First-principles data

Task: estimate the r2SCAN-D4//ωB97X-D3(BJ) result for the gas-phase dissociation Nb(O)HEt2 → Nb(O)HEt + C2H5 (remark: not checked against measurements).
Answer: bond dissociation energy at 0 K 2.66 eV

Q: What does harmonic transition-state theory on optB88-vdW//rev-vdW-DF2 give for the reaction SiH4* → SiH3* + H* on Ru/Si-terminated CsCl-type RuSi(110) precovered with 13.4 O per nm² (0.97 nm² cell) (remark: the same calculation in rev-vdW-DF2 missed its lab check on clean surfaces' barriers; the layer has a lower arrangement that the search missed; the surface itself rearranges; counts from the reactant's rearranged layer; the top may be too high, as its layer is in a higher form than the reactant's; may include a further rebuilding of the surface; DFT didn't follow the whole path; an earlier saddle may be higher)?
A: The log10 of the reaction probability per collision from the gas (300 °C, if the layer doesn't block it) is -7.0.

Q: What does r2SCAN ΔSCF on r2SCAN+rVV10 geometries give for an O atom (bonded to Ru, and to Ti of the surface; one of 2 alike) of intact adsorbed RuO4 on bare (101) surface of anatase TiO2 (coverage 0.86 per nm²) (remark: its lab check passed, but had no case like this; less sure, as electrons probably drifted into a level that the hole pulls down)?
A: The core-level O 1s binding energy (from the vacuum level of the adsorbate-free surface, calibrated to one measured line) is 538.02 eV, the core-level O 1s binding-energy shift (relative to the substrate's own line) is 2.44 eV and the final-state (screening) part of the O 1s shift (relative to the substrate's own line) is -0.27 eV.

Task: estimate the PW6B95-D3(BJ)//ωB97X-D3(BJ) result for the reaction of SnCl2 with CH3CH2OH to form Sn(CH3CH2O)Cl and HCl in the gas phase.
Answer: reaction enthalpy at 298 K 51.1 kJ/mol

Task: estimate the RPBE//rev-vdW-DF2 result for the reaction Ni(CO)4* → Ni(CO)3* + CO* on Ni-terminated δ-Ni2Si(100) (axes b < a < c) precovered with 4.8 I per nm² (1.05 nm² cell) (remark: the saddle has no imaginary mode on a rigid slab; the layer rearranges into a higher form than its reference, and a lower one may exist).
Answer: energy of the transition state relative to the gas-phase reactant 0.35 eV

Q: What does r2SCAN molecular dynamics give for the recoil ejection of Cl from the surface of hydroxylated monoclinic HfO2(001), with 7.6 bridging OH per nm², then modified (added HCl: 0.9 per nm²) (kick along the outward normal to the Cl atom, which has 1 Cl-Hf bond to the surface and is outermost, 1.06 nm² cell at 0 K) (remark: not checked against measurements)?
A: The outward kinetic energy left to the Cl once it has escaped (estimated after a recoil of 6.72 eV) is 0.50 eV and the outward kinetic energy left to the Cl once it has escaped (estimated after a recoil of 8.223 eV) is 1.96 eV.

Task: estimate the r2SCAN on r2SCAN+rVV10 geometries result for intact adsorbed SiMe2Cl2 on Ir(111), with a quarter layer of O in fcc hollows (2×2) (coverage 0.98 per nm²) (remark: at best metastable, as a reacted form is lower).
Answer: work function with the adsorbate 5.10 eV

Task: estimate the r2SCAN result for the F_O-Hf_Al associate in θ-Al2O3 (in its lowest form at each charge) (remark: not checked against measurements).
Answer: relaxation volume (charge -1, Fermi level at the valence band top) 15.2 Å³ and relaxation volume (charge -1, Fermi level at the conduction band bottom) 8.0 Å³

Q: What does optB88-vdW//rev-vdW-DF2 give for the reaction Ni(tmeda)* → Ni* + tmeda* on Al-terminated NiAl(100) (tmeda: tetramethylethylenediamine) (remark: the same calculation in rev-vdW-DF2 missed its lab check)?
A: The activation barrier from the adsorbed reactant is 0.78 eV.

Q: What does r2SCAN+rVV10 give for NO on fluorinated rutile SnO2(110) (4.7 terminal F and 4.7 bridging F per nm²) (coverage 0.78 per nm², intact) (remark: the gap nearly closes, so it's sensitive to the cell and method)?
A: The nonlocal dispersion term of the adsorption energy is -0.10 eV, the zero-point energy change on adsorption is 0.04 eV and the highest harmonic wavenumber of the adsorbate is 2067 cm-1.

Q: What does LAK on r2SCAN geometries give for heavily carbon-doped GaAlAs2 (P-4m2) with 6.25% arsenic-site substitution (1.4×10²¹ cm⁻³) (ordered alloy, periodic array of neutral dopants, at the undoped r2SCAN lattice, no spin-orbit coupling) (remark: not checked against measurements)?
A: The shift of the valence band edge on doping (aligned at the host's cores) is 0.098 eV, the spectral weight kept by the valence band edge is 96 %, the share of the valence band edge on C is 3.4 %, the shift of the conduction band edge on doping (aligned at the host's cores) is 0.019 eV, the spectral weight kept by the conduction band edge is 96 % and the share of the conduction band edge on C is 2.0 %.

Q: What does HSE06 ΔSCF on r2SCAN+rVV10 geometries give for a C atom (in C6H16HfN2; bonded to 3 H and C; one of 2 alike) of the adsorbed product of the step O-H* + O-Hf(NEtMe)3* → (O)2Hf(NEtMe)2* + HNEtMe (earlier: Hf(NEtMe)4 binds at O-H and loses NEtMe as HNEtMe) on non-crystalline Ta2O5 carrying 4.7 OH per nm² of surface (coverage 0.79 per nm²) (remark: not checked against measurements; one small patch, and a learned potential made the glass; the surface is metastable, as it has a lower form; the product may have lower forms)?
A: The core-level C 1s binding-energy shift (relative to C bonded to 3 H and C in gaseous Hf(NEtMe)4) is -0.68 eV.

Q: What does DD-PBE0 on HSE06 geometries give for F on O's site next to Y on Hf's site in HfZrO4 (space group Pc) (polar orthorhombic phase, Hf and Zr in alternate (001) planes, charge +1, spin 1/2, on the O site with 2 Hf and 1 Zr at a mean 2.11 Å, about C1 symmetry, nucleus: Hf with 7 O at 2.00 to 2.25 Å, 3.13 Å from the atom with the most spin) (remark: a lower, rearranged state exists; the isotropic part lacks core polarization)?
A: The isotropic ¹⁷⁷Hf hyperfine coupling a is -5.72 MHz and the axial ¹⁷⁷Hf hyperfine coupling b (A∥ = a + 2b) is 0.19 MHz.

Q: What does harmonic transition-state theory on optB88-vdW//rev-vdW-DF2 give for the dissociation of SiH3N(C(CH3)(NCH(CH3)2))(CH(CH3)2)* into iPr-amd* and SiH3* on Si-terminated NiSi2(111) (iPr-amd: N,N'-diisopropylacetamidinate) (remark: the same calculation in rev-vdW-DF2 missed its lab check on barriers; a lower, chelated state may have been missed)?
A: The log10 of the forward rate constant in s⁻¹ (200 °C) is 6.7, the log10 of the forward rate constant in s⁻¹ (300 °C) is 7.4 and the log10 of the forward rate constant in s⁻¹ (400 °C) is 7.9.

Task: estimate the optB86b-vdW on r2SCAN geometries result for a vanadium substitutional on Al in ScAl (space group Pm-3m) (remark: not checked against measurements).
Answer: solution energy (against bulk V and bulk Al) 0.83 eV

Q: What does HSE06//r2SCAN+rVV10 give for the removal of one surface atom as SiCl4(g) on 4H-SiC(11-20), originally bare, with an adsorbed HCl density of 14.9 nm⁻² (1.07 nm² cell) (remark: not checked against measurements; a rebuilt layer, which a real surface needn't reach; an upper bound)?
A: The removal energy (at the easiest site found, with any ligands taken from the surface) is 3.38 eV.